Computed values

Crystal & Case & Theory & Remark & Te 3d BE shift vs. pristine crystal [eV] \\
\hline
cubic cadmium telluride & As_Te-V_Te associate, charge +1, atom: Te with 4 Cd at 2.76 to 2.88 Å, 4.7 Å from the defect & PBEsol ΔSCF on r2SCAN geometries & such values missed their lab check, which had only other elements & 0.38 \\